Calculated properties

## bare Mo(110) surface, surface Mo atom (bonded to 10 Mo, and to 2 C of the adsorbate; 0.1 Å above the adsorbate-free surface's top heavy atom; one of 2 alike) beside intact adsorbed C2H2, surface coverage 0.89 nm⁻²
r²SCAN on r²SCAN+rVV10 geometries results
Q_Bader of Mo (ground state): 0.30 e
Bader charge on core-ionised Mo, counting the hole's positive charge: -0.15 e